Calculated properties

Within DFT-r2SCAN, Cu4InGa [F-43m] is found to have an elastic constant (C11) of 177 GPa, an elastic constant (C12) of 95.3 GPa and an elastic constant (C44) of 57.4 GPa.
Ti2Co4GaGe [R-3m] was studied in DFT-r2SCAN, where its field gradient's asymmetry (Ge) equals 0.00, its quadrupole coupling size (Ge) equals 1.65 MHz and its highest NQR line (Ge) equals 0.275 MHz.
Within r2SCAN+U, tetragonal Cs3WF7 [P4/mbm, tetragonal] is found to have a calculated band gap of 2.4 eV.
Na3ScCr2Te6 [C2/m] was studied in r2SCAN+rVV10, where its sizes of spin moments (with spin-orbit coupling, Cr) equals 3.20 μB.
hexagonal ZrNiAs [P63/mmc, hexagonal] was studied in DFT-r2SCAN, where its field gradient Vzz (Zr) equals 0.51 ×10²¹ V/m², its field gradient's asymmetry (Zr) equals 0.00, its quadrupole coupling size (Zr) equals 2.18 MHz, its highest NQR line (Zr) equals 0.655 MHz, its field gradient Vzz (Ni) equals -1.33 ×10²¹ V/m² and its field gradient's asymmetry (Ni) equals 0.00.
monoclinic potassium yttrium diphosphate [P21/c, monoclinic] was studied in DFT-r2SCAN, where its electron effective mass equals 0.57 electron masses.
cubic ScCoRhGa [F-43m, cubic] was studied in DFT-r2SCAN, where its shear modulus equals 73.9 GPa, its Young's modulus equals 190 GPa, its Poisson ratio equals 0.28, its density equals 8.12 g/cm³, its hydrostatic bulk modulus equals 144 GPa and its universal anisotropy index equals 0.25.
rhombohedral WAl5 [R-3c, rhombohedral] was studied in DFT-r2SCAN, where its interband ε2 (3 eV) equals 24 and its interband ε2 (5 eV) equals 17.
Within r2SCAN+rVV10, monoclinic C6H4BClF3NO2 [C2/c, monoclinic] is found to have a mean Bader charge (C) of 0.44 e, a mean Bader charge (H) of 0.38 e, a mean Bader charge (B) of 2.31 e, a mean Bader charge (O) of -1.45 e, a mean Bader charge (N) of -1.31 e and a mean Bader charge (Cl) of -0.22 e.
Within DFT-HSE06, orthorhombic PbMnPa2O8 [Cmmm, orthorhombic] is found to have a calculated band gap of 0.6 eV.
orthorhombic Cs2LiAlSb2 [Ibam, orthorhombic] was studied in r2SCAN+rVV10, where its nearest neighbours (Al–Sb) equals 2.74 Å, its nearest neighbours (Li–Sb) equals 2.96 Å and its nearest neighbours (Cs–Sb) equals 3.76 Å.
tetragonal La3Cu4P4F2 [I4/mmm, tetragonal] was studied in DFT-r2SCAN, where its colour CIELAB (L*) equals 73, its colour CIELAB (a*) equals -3, its colour CIELAB (b*) equals 5 and its colour CIELAB (C*) equals 6.
triclinic C6H11Cd2Cl5N2O3 [P-1, triclinic] was studied in r2SCAN+rVV10, where its nearest neighbours (H–O) equals 0.98 Å, its nearest neighbours (H–C) equals 1.08 Å, its nearest neighbours (C–O) equals 1.22 Å, its nearest neighbours (N–C) equals 1.33 Å, its nearest neighbours (H–Cl) equals 2.13 Å and its nearest neighbours (Cd–O) equals 2.35 Å.
Within DFT-r2SCAN, monoclinic ScHfTa2C4 [P2/m, monoclinic] is found to have an elastic constant (C44) of 218 GPa, an elastic constant (C55) of 219 GPa, an elastic constant (C66) of 212 GPa, an elastic constant (C15) of -17.7 GPa, an elastic constant (C25) of 16.0 GPa and an elastic constant (C35) of -1.7 GPa.
Within r2SCAN+rVV10, BaEr2Te4 [Pnma] is found to have an electrons per atom (filled shells, Ba 5p) of 6.0, a band centre from the valence band top (filled shells, Ba 5p) of -13.34 eV, an electrons per atom (filled shells, Er 5d) of 1.9, an electrons per atom (filled shells, Te 5s) of 1.7, a band centre from the valence band top (filled shells, Te 5s) of -10.45 eV and an electrons per atom (filled shells, Te 5p) of 4.8.
orthorhombic ZnMnF4 [Pnc2, orthorhombic] was studied in r2SCAN+U, where its distance to the next valence band of its spin equals 0.01 eV.